formula  space group  system  functional  remark  result
V2Al5Ge5  Cmcm  r2SCAN structure, axes a < c < b  HSE06  -  ballistic conductance per unit area across the (001) plane 0.254 ×10¹⁵ S/m²; ballistic conductance per unit area across the (100) plane 0.171 ×10¹⁵ S/m²; ballistic conductance per unit area across the (010) plane 0.243 ×10¹⁵ S/m²; ballistic conductance per unit area across the (110) plane 0.188 ×10¹⁵ S/m²; ballistic conductance per unit area across the (101) plane 0.193 ×10¹⁵ S/m²; ballistic conductance per unit area across the (011) plane 0.259 ×10¹⁵ S/m²
beta′-AgCd  -  -  LAK  not checked against measurements; the lattice has imaginary phonons at 295 K in one or more functionals  ballistic conductance per unit area across the (001) plane 0.822 ×10¹⁵ S/m²; ballistic conductance per unit area across the (110) plane 0.801 ×10¹⁵ S/m²; ballistic conductance per unit area across the (111) plane 0.851 ×10¹⁵ S/m²; mean ballistic G/A, averaged over all planes 0.822 ×10¹⁵ S/m²
L21 ScCu2In  -  geometry optimized at the r²SCAN level  LAK  -  ballistic conductance per unit area across the (001) plane 0.512 ×10¹⁵ S/m²; ballistic conductance per unit area across the (110) plane 0.527 ×10¹⁵ S/m²; ballistic conductance per unit area across the (111) plane 0.561 ×10¹⁵ S/m²
HfGe2  Cmcm  r2SCAN structure, axes c < a < b  r²SCAN + SOC  -  ballistic conductance per unit area across the (111) plane 0.357 ×10¹⁵ S/m²
Re3As7  Im-3m  geometry optimized at the r²SCAN level  r²SCAN + SOC  -  ballistic conductance per unit area across the (001) plane 0.116 ×10¹⁵ S/m²; ballistic conductance per unit area across the (110) plane 0.113 ×10¹⁵ S/m²; ballistic conductance per unit area across the (111) plane 0.113 ×10¹⁵ S/m²
D024 HfPt3  P63/mmc  r2SCAN structure  r²SCAN + SOC  -  ballistic conductance per unit area across the (0001) plane 0.116 ×10¹⁵ S/m²; ballistic conductance per unit area across the (10-10) plane 0.0703 ×10¹⁵ S/m²; ballistic conductance per unit area across the (11-20) plane 0.0714 ×10¹⁵ S/m²; ballistic conductance per unit area across the (10-11) plane 0.0833 ×10¹⁵ S/m²
CuAu-type NaBi  -  geometry optimized at the r²SCAN level  r²SCAN  without dispersion, so weakly bound layers or chains may lie too far apart; the lattice has imaginary phonons at 295 K in one or more functionals  ballistic conductance per unit area across the (001) plane 0.227 ×10¹⁵ S/m²; ballistic conductance per unit area across the (100) plane 0.656 ×10¹⁵ S/m²; ballistic conductance per unit area across the (110) plane 0.747 ×10¹⁵ S/m²; ballistic conductance per unit area across the (101) plane 0.560 ×10¹⁵ S/m²; ballistic conductance per unit area across the (111) plane 0.695 ×10¹⁵ S/m²
C49-titanium disilicide  -  DFT-r2SCAN optimised structure, a0 < c0 < b0  PBEsol  -  ballistic conductance per unit area across the (001) plane 0.374 ×10¹⁵ S/m²; ballistic conductance per unit area across the (100) plane 0.367 ×10¹⁵ S/m²; ballistic conductance per unit area across the (010) plane 0.227 ×10¹⁵ S/m²; ballistic conductance per unit area across the (110) plane 0.361 ×10¹⁵ S/m²; ballistic conductance per unit area across the (101) plane 0.380 ×10¹⁵ S/m²; ballistic conductance per unit area across the (011) plane 0.368 ×10¹⁵ S/m²
Heusler Pd2ZrAl  Fm-3m  -  TASK  not checked against measurements; the lattice has imaginary phonons at 295 K in one or more functionals  ballistic conductance per unit area across the (001) plane 0.616 ×10¹⁵ S/m²; ballistic conductance per unit area across the (110) plane 0.686 ×10¹⁵ S/m²; ballistic conductance per unit area across the (111) plane 0.741 ×10¹⁵ S/m²; mean ballistic G/A, averaged over all planes 0.690 ×10¹⁵ S/m²
Lu3Cu3Ga8  Immm  r2SCAN-relaxed structure, a < b < c  r²SCAN  -  ballistic conductance per unit area across the (001) plane 0.233 ×10¹⁵ S/m²; ballistic conductance per unit area across the (100) plane 0.317 ×10¹⁵ S/m²; ballistic conductance per unit area across the (010) plane 0.324 ×10¹⁵ S/m²; ballistic conductance per unit area across the (110) plane 0.315 ×10¹⁵ S/m²; ballistic conductance per unit area across the (101) plane 0.310 ×10¹⁵ S/m²; ballistic conductance per unit area across the (011) plane 0.316 ×10¹⁵ S/m²
BaCu8As4  I4/m  geometry optimized at the r²SCAN level  r²SCAN  -  ballistic conductance per unit area across the (001) plane 0.468 ×10¹⁵ S/m²; ballistic conductance per unit area across the (100) plane 0.234 ×10¹⁵ S/m²; ballistic conductance per unit area across the (110) plane 0.239 ×10¹⁵ S/m²; ballistic conductance per unit area across the (101) plane 0.453 ×10¹⁵ S/m²; ballistic conductance per unit area across the (111) plane 0.438 ×10¹⁵ S/m²
Ca3Al2Ge2  Immm  r2SCAN-relaxed structure, a < b < c  r²SCAN + SOC  -  ballistic conductance per unit area across the (111) plane 0.250 ×10¹⁵ S/m²
ZrIrSn  P-62c  geometry optimized at the r²SCAN level  r²SCAN + SOC  -  ballistic conductance per unit area across the (0001) plane 0.244 ×10¹⁵ S/m²; ballistic conductance per unit area across the (10-10) plane 0.110 ×10¹⁵ S/m²; ballistic conductance per unit area across the (11-20) plane 0.112 ×10¹⁵ S/m²; ballistic conductance per unit area across the (10-11) plane 0.177 ×10¹⁵ S/m²
Zr5CSb3  P63/mcm  r2SCAN structure  LAK  -  ballistic conductance per unit area across the (0001) plane 0.351 ×10¹⁵ S/m²; ballistic conductance per unit area across the (10-10) plane 0.234 ×10¹⁵ S/m²; ballistic conductance per unit area across the (11-20) plane 0.237 ×10¹⁵ S/m²; ballistic conductance per unit area across the (10-11) plane 0.316 ×10¹⁵ S/m²
Heusler LuCu2In  Fm-3m  -  LAK  not checked against measurements  ballistic conductance per unit area across the (001) plane 0.506 ×10¹⁵ S/m²; ballistic conductance per unit area across the (110) plane 0.519 ×10¹⁵ S/m²; ballistic conductance per unit area across the (111) plane 0.554 ×10¹⁵ S/m²; mean ballistic G/A, averaged over all planes 0.528 ×10¹⁵ S/m²
Zr2Al  I4/mcm  -  r²SCAN + SOC  not checked against measurements  ballistic conductance per unit area across the (001) plane 0.637 ×10¹⁵ S/m²; ballistic conductance per unit area across the (100) plane 0.494 ×10¹⁵ S/m²; ballistic conductance per unit area across the (110) plane 0.499 ×10¹⁵ S/m²; ballistic conductance per unit area across the (101) plane 0.647 ×10¹⁵ S/m²; ballistic conductance per unit area across the (111) plane 0.620 ×10¹⁵ S/m²; mean ballistic G/A, averaged over all planes 0.581 ×10¹⁵ S/m²